Simulation summary

r2SCAN+rVV10 gives a single Ru adatom on W(110) with Mg in a quarter of its top layer (remark: the added element's arrangement is assumed) a minimum adatom–W distance in the ground-state adsorption geometry of 2.43 Å, an adsorption height at the most stable site, measured from the clean surface's topmost atom of 1.07 Å, a QTAIM (Bader) charge at the minimum-energy site of -0.96 e and an adatom local spin magnetic moment, magnitude, by Hirshfeld analysis at the energetically most favourable site of 0.00 μ_B.
ωB97M-V//ωB97X-D3(BJ) predicts that the gas-phase dissociation Htfac⁺ (rearranged) → CF3C(OH)CHCO⁺ + CH3 (parent molecule: trifluoroacetylacetone (enol)) (remark: not checked against measurements) has an E$_{diss}$ at 0 K of 1.37 eV.
r2SCAN+rVV10 gives an Al atom (bonded to 3 Cl, and to Ru of the surface) of intact adsorbed AlCl3 on H/Ru(0001) (1 ML, fcc hollow) (surface coverage 0.99 nm⁻²) an interatomic distance between bonded Al and Cl atoms of 2.13 Å, a length of the Al-Ru bond to the substrate of 2.78 Å and a vertical distance above the highest heavy atom of the adsorbate-free surface of 2.9 Å.
HISS predicts that V_Si near the interface of a pseudomorphic Si$_{0.5}$Ge$_{0.5}$ epilayer on Si(001) (distance into Si$_{0.5}$Ge$_{0.5}$ from interface 1: 0.7 Å, first coordination shell of 2 Ge and 2 Si) (remark: one site in one model; the same calculation in HSE06 missed its lab check) has a (0/-1) charge transition level above the VBM of Si$_{0.5}$Ge$_{0.5}$ of 0.43 eV and a (-1/-2) charge transition level above the VBM of Si$_{0.5}$Ge$_{0.5}$ of 0.81 eV.
r2SCAN+rVV10 gives Hf(OtBu)4 adsorbed on amorphous HfO2 with 6.7 OH per nm² (coverage 0.42 per nm², intact) (remark: one small patch, and a learned potential made the glass) a shortest bond length between an O atom of the adsorbate and an Hf atom of the surface of 2.25 Å, a shortest bond length between an Hf atom of the adsorbate and an O atom of the surface of 2.16 Å, a closest H···O hydrogen-bonding contact, surface O-H as donor of 1.61 Å, a largest adsorption-induced change in Hf-O bond length of 0.316 Å, a largest adsorption-induced change in C-O bond length of 0.044 Å and a largest adsorption-induced change in C-H bond length of -0.010 Å.
optB88-vdW//r2SCAN+rVV10 predicts that the reaction N-H* + HfI4 → N-HfI3* + HI on amorphous Si$_3$N$_4$ film surface with NH$_2$ and NH site densities of 4.3 and 4.3 nm⁻², respectively (simulation cell cross-section 1.16 nm²) (remark: r2SCAN+rVV10 missed its lab check on barriers; its edge-sharing tetrahedra may be unusually reactive; one patch of a glass that a learned potential made; the slab has a lower form) has an E$_{TS}$ relative to the separated reactants of -1.32 eV.
LAK on r2SCAN geometries gives an O atom (bonded to 2 In and 1 Ga at 1.85 to 2.14 Å) in a-InGaZnO$_4$ model prepared by cooling at 3 K/ps (quenched sample no. 5, free of defects) (remark: such values missed their lab check; a learned potential made the glass; the sign means little, as η is near 1) a ¹⁷O NMR quadrupolar coupling parameter C_Q of 4.87 MHz.
GGA-PBEsol gives a (001)-oriented TiO$_2$/SnO$_2$ superlattice in the rutile structure (orthorhombic Amm2, 3:3 cation planes per period, zero-stress geometry, ideal rutile frame with a ≤ b) (remark: not checked against measurements; the cell is polar, so this may be a frozen ferroelectric's response; undoped rutile TiO2 comes out much too soft) an ionic contribution to the polarization based on formal charges of 10.1 μC/cm2.
r2SCAN meta-GGA predicts that Sn migration by the vacancy mechanism in C54 TiSi2 in Fddd (path: the lowest for long-range travel along one line, on Ti's site, paired with a vacancy of Ti) (remark: a rival form or path lies close; not checked against measurements) has a volume of migration, defined as +∂E$_m$/∂p of 9.5 Å^3, a strain derivative of the migration barrier for biaxial strain in the (001) plane (tensile positive) of -162 meV/% and a strain derivative of the migration barrier for uniaxial stress along [100] (tensile strain positive) of -77 meV/%.
r2SCAN+rVV10 predicts that benzotriazole adsorbed on bare RuO2(110) (intact molecule, surface coverage 0.85 nm^-2) (remark: the slab's magnetism is unchecked; the slab's magnetism is probably much exaggerated; at best metastable, as a reacted form is lower in r2SCAN+rVV10) has a shortest bond length between an N atom of the adsorbate and an Ru atom of the surface of 2.11 Å, a largest-magnitude change in N-N bond length on adsorption (signed) of 0.036 Å and a largest adsorption-induced change in C-N bond length of -0.013 Å.
rev-vdW-DF2//r2SCAN+rVV10 predicts that the reaction [C4H7O2]* + Ru(tmm)(CO)3 → [C4H7O2]Ru(tmm)(CO)2* + CO (Ru(tmm)(CO)3 = tricarbonyl(trimethylenemethane)ruthenium) at a full inhibitor layer of butanoic acid (bound by nPrCOOH + OH* → C4H7O2* + H2O; 3.4 per nm²), less one molecule per cell, on amorphous SiO2 with 4.1 OH per nm² (1.45 nm² cell) (remark: not checked against measurements; one patch of a glass that a learned potential made; the slab has a lower form) has a reaction energy to the adsorbed products, relative to the separated reactants of 0.78 eV.
r2SCAN+rVV10 gives silicon-doped tetragonal-phase Hf$_{0.5}$Zr$_{0.5}$O$_2$ (P42/nmc), doping level 6.25% of cation sites (on a (111) polar-phase template at 0% epitaxial strain, in its own energetically favored orientation, one Hf$_{15}$Zr$_{15}$Si$_2$O$_{64}$ quasirandom configuration) (remark: the tetragonal cell is distorted, and is tetragonal only on average) a mean Born charge of silicon of 3.89 e, a mean Born charge of hafnium of 5.23 e, a mean Born charge of zirconium of 5.33 e and a mean Born charge of oxygen of -2.60 e.
RPBE + transition-state theory with a kT/h prefactor gives the Ge_2Si≡Ge• defect near the interface of SiO$_2$ on unstrained Si$_{0.25}$Ge$_{0.75}$(001) (0.5 Å into the Si0.25Ge0.75 from interface 2, total charge 0, reaction: Ge-H → bare Ge + H in a nearby bond) (remark: one path at one site in one model; the products have a lower arrangement; the same calculation in HSE06 missed its lab check) a log10 of the ZPE-corrected reverse rate constant in s⁻¹ at 125 °C of 5.2 and a log10 of the ZPE-corrected reverse rate constant in s⁻¹ at 400 °C of 8.6.
rev-vdW-DF2 gives the MoCl* + H* → Mo* + HCl* step on the Si-terminated (110) facet of Mo$_5$Si$_3$ (remark: the saddle is mainly another motion than the bond's breaking) a Mo-Cl bond length in the transition state (breaking bond) of 5.50 Å, a r(Cl···H) of the newly forming bond in the transition structure of 1.31 Å, a magnitude of the TS imaginary frequency with the slab atoms held fixed of 154 cm^-1, a total net Bader charge of the adsorbed species in the TS geometry of -0.02 e and a ΔE$_{ZPE}$‡ for the forward reaction of -0.03 eV.
rev-vdW-DF2 gives CH$_3$N(CH)CH$_2$CH$_2$N(CH$_3$)CH$_3$/NiAl(110) with mixed Al/Ni termination a Bader charge on the adsorbate (net) of -1.21 e, a ΔΦ upon adsorption (1 adsorbate per 0.94 nm²) of -1.66 eV and a top harmonic vibrational frequency of the adsorbed species of 3021 cm^-1.
ωB97X-D3(BJ) gives the gas-phase oxidative addition of H$_2$O to Co(CO)$_2$(NO) to form CoH(OH)(CO)$_2$(NO) (remark: spin-contaminated) an activation entropy at 298 K and 1 bar relative to the separated reactants on the singlet surface of -142.6 J/(mol K) and a zero-point energy of the singlet transition state relative to the separated reactants of -3.6 kJ mol⁻¹.
LAK on r2SCAN geometries gives a Ga atom (neighbours O at 1.86, 1.87, 1.92, 1.92 and 2.23 Å; nearest metal Ga at 2.99 Å; 4.56 Å from the defect) at an O vacancy (charge +1; the missing O was bonded to 3 Ga; nearest metals Ga at 1.9 Å, Ga at 2.2 Å, Ga at 2.3 Å, Ga at 3.3 Å and Ga at 3.4 Å) in amorphous Ga2O3 (remark: not checked against measurements; a learned potential made the glass; the isotropic part lacks core polarization; this form is never the stable one in HSE06) an isotropic average Tr(A)/3 of the ⁶⁹Ga hyperfine tensor of 19.9 MHz, a ⁶⁹Ga hyperfine tensor principal component with the smallest absolute value of 19.0 MHz, a principal ⁶⁹Ga HFCC (middle in magnitude) of 19.7 MHz and a largest-magnitude principal component of the gallium-69 hyperfine interaction of 21.1 MHz.
r2SCAN+rVV10//rev-vdW-DF2 gives ScCl$_3$/Al$_3$Sc(111) with mixed Al/Sc termination (remark: the same calculation in rev-vdW-DF2 missed its lab check) an adsorption energy ΔE$_{ads}$ (exothermic negative) of -3.12 eV and a ΔE$_f$ (vs. Sc(s), HCl(g), H$_2$(g)) of -7.66 eV.
r2SCAN+rVV10 gives wz-Al$_{0.75}$Sc$_{0.25}$N:Zn,Hf with 4.17% Zn and 4.17% Hf as percentages of all cation sites (unstressed, disorder represented by a single Al$_{32}$Sc$_{12}$Hf$_2$Zn$_2$N$_{48}$ quasirandom cell) a crystal volume per cation-sublattice site of 22.90 Å^3, a c/a ratio of 1.543 and a mean wurtzite internal parameter u of 0.3924.
LAK on r2SCAN geometries predicts that an O atom (neighbours In at 2.09 Å (which has 4 O), In at 2.18 Å (5 O), In at 2.21 Å (6 O), In at 2.26 Å (5 O); 2.44 Å from the defect) at an O vacancy holding one H (charge +1; as H on metal; the missing O was bonded to 4 In; nearest metals In at 2.1 Å, In at 2.2 Å, In at 2.6 Å, In at 3.0 Å and In at 3.5 Å) in In-Zn-O in the amorphous phase (In:Zn at. ratio 2:1) (remark: such values missed their lab check; a learned potential made the glass) has a ¹⁷O NMR quadrupolar coupling parameter C_Q of -2.13 MHz and an EFG asymmetry parameter η of 0.71.
PBE0-D3(BJ)/SMD//B3LYP-D4 predicts that the aqueous cleavage of the Zn-O bond of Zn(OH)(H2O)2-OZn(OH)(H2O)2 (a cluster model of an oxide of In, Ga, Zn or Sn, such as IGZO or ITO) by water (+3 explicit H2O, pure H2O, hydrolysis) (remark: this method missed its lab check; includes the metal's uptake of water; the metal may hold too few waters; forms with a further bridge, which can be much lower, were left out) has a Gibbs free energy of the reactant complex relative to the separated reactants at 25 °C of -19.4 kJ mol⁻¹, an activation free energy ΔG‡ for breaking the Zn-O bond at 25 °C (referenced to infinitely separated reactants) of 20.6 kJ mol⁻¹ and a relative free energy of the product complex (PC) at 25 °C, with the sum of the isolated reactants set to zero of -8.9 kJ mol⁻¹.
B2GP-PLYP-D3(BJ)//ωB97X-D3(BJ) gives the gas-phase dissociative electron attachment e⁻ + Te(OH)(OiPr) → Te(OiPr)⁻ + OH (remark: not checked against measurements) a 0 K thermochemical threshold energy of 1.00 eV.
PBEsol on rescaled r2SCAN geometries (VASP) gives Cd substituting for Ga at the (110) antiphase boundary in GaAs in F$\bar{4}$3m, #216 (after in-plane rigid-body translation from the ideal structure, charge state -1, relative to the same site in the bulk) (remark: not checked against measurements; the reference site may not be converged) a relative energy of the site adjacent to 1 Ga and 3 As atoms at a distance of 0.9 Å from the middle of the fault of 0.203 eV and a segregation energy at a site with 4 arsenic neighbours, 3.0 Å from the fault centre of -0.108 eV.
scalar-relativistic r2SCAN predicts that an isolated neutral H–As atom pair (lowest electronic state found, interaction energy divided by the bare nuclear Coulomb repulsion) (remark: not checked against measurements) has a screening function at an interatomic distance of 0.05 Å of 0.678, a screening function at an interatomic distance of 0.07 Å of 0.596, a screening function at an interatomic distance of 0.1 Å of 0.500, a screening function at an interatomic distance of 0.125 Å of 0.437, a screening function at an interatomic distance of 0.15 Å of 0.384 and a screening function at an interatomic distance of 0.2 Å of 0.294.
PBE0-D3(BJ)/SMD//B3LYP-D4 predicts that the aqueous cleavage of the Si-O bond of Si(OH)3-OAs(OH)2 (a cluster model of arsenic-doped oxide) by water (helped by H3PO4) (3 extra explicit H2O, [etchant] = 1 M, associative pathway) (remark: this method missed its lab check) has a Gibbs free energy barrier at 25 °C (largest rise from the reactants or any preceding minimum) of 68.4 kJ mol⁻¹ and a log10 of the per-bond transition state theory rate in s⁻¹ at 25 °C in 1 M etchant of 0.8.
HSE06 on r2SCAN geometries gives an O atom (bonded to 2 Ga and 1 Zn; 2.84 Å from the defect) at an O vacancy holding one H (charge -1; as H on metal; the missing O was bonded to 3 Ga; nearest metals Ga at 1.8 Å, Ga at 1.9 Å, Ga at 2.3 Å, Zn at 3.1 Å and Zn at 3.2 Å) in Ga-Zn-O in the amorphous phase (Ga:Zn at. ratio 1:1) (remark: such values missed their lab check; a learned potential made the glass; metals trap two of the electrons, and in HSE06 such forms are almost never as stable as charge +1) a ¹⁷O NMR quadrupolar coupling parameter C_Q of 5.96 MHz.
harmonic transition-state theory on r2SCAN+rVV10//rev-vdW-DF2 predicts that the surface reaction CH$_2$CH* + O* ⟶ CH$_2$C* + OH* on the Mo(111) slab (remark: the same calculation in rev-vdW-DF2 missed its lab check on barriers) has a common logarithm of the rate constant of the forward reaction in s⁻¹ per site, at 200 °C and unit coverages of 4.6, a common logarithm of the rate constant of the forward reaction in s⁻¹ per site, at 300 °C and unit coverages of 6.1, a common logarithm of the rate constant of the forward reaction in s⁻¹ per site, at 400 °C and unit coverages of 7.2 and a log₁₀(k_−1/s⁻¹), reverse step, per site with θ = 1 for each reacting adsorbate, T = 300 °C of 7.0.
RPBE on r2SCAN geometries gives Si_W substitutional defect in amorphous W$_2$N (site-averaged) (remark: not checked against measurements; a learned potential made the glass) an E$_{sub}$ with μ_Si and μ_W set to the bulk elements of -0.67 eV.
PBE0-D3(BJ) predicts that the gas-phase reaction Fe(PF3)5 → Fe(PF3)4 + PF3 has a Fe-P internuclear distance to the outgoing ligand in the undissociated reactant of 2.086 Å, a cumulative Wiberg-Mayer bond order of the leaving ligand to the remaining fragment of 0.69, a relaxed bond stiffness (inverse compliance) of the bond being cleaved of 243 N/m, a Σq_Bader over the atoms of the leaving ligand, reactant state of 0.05 e and a vertical electronic dissociation energy (unrelaxed fragments) of 259 kJ mol⁻¹.
rev-vdW-DF2 predicts that OBO/Ir(111) has a Bader charge on the adsorbate (net) of -0.52 e, a ΔΦ upon adsorption (1 adsorbate per 1.03 nm²) of 0.15 eV and a top harmonic vibrational frequency of the adsorbed species of 1771 cm^-1.
transition-state theory on r2SCAN+rVV10 predicts that one H2O molecule in a-SiOC (9 at.% C, H-free, Si$_{42}$C$_{10}$O$_{64}$ supercell) (remark: not checked against measurements; the glass is a bond-switching model; for the intact gas, which may also react with the glass; uncertain by an order of magnitude or more; a real film may be far more permeable; in some cells the gas only turns or shifts at the saddle, or the top is approximate, as no saddle converged) has a lg P at 200 °C (permeability P in mol/(m·s·Pa), dilute permeant, median over 5 cells) of -16.1, a lg P at 400 °C (permeability P in mol/(m·s·Pa), dilute permeant, median over 5 cells) of -15.8 and a lg P at 900 °C (permeability P in mol/(m·s·Pa), dilute permeant, median over 5 cells) of -15.3.
GGA-PBEsol predicts that TaN in P$\bar{6}$m2, #187 (WC prototype, [10$\bar{1}$0] compression, all other stresses zero) (remark: not checked against measurements) has an ideal compressive strength (first maximum of the true stress) of 103.3 GPa and a compressive ε$_{eng}$ at σ$_{peak}$ of 16.6 %.